{"formula": "aqueous species MnF(H2O)5²⁺", "case": "octahedral, quintet", "xc": "ωB97M-V/SMD//B3LYP-D4 with no outer waters", "Mn-F bond order (Wiberg)": 0.66, "smallest Mn–O(water) Wiberg bond index (WBI)": 0.21, "max. WBI(Mn–OH2)": 0.33}
{"formula": "[MnF(OH)(H2O)4]⁺(aq)", "case": "octahedral, quintet", "xc": "ωB97M-V/SMD//B3LYP-D4 with no outer waters", "Mn-F bond order (Wiberg)": 0.46, "Wiberg index for the manganese–hydroxide bond": 0.69, "smallest Mn–O(water) Wiberg bond index (WBI)": 0.19, "max. WBI(Mn–OH2)": 0.21}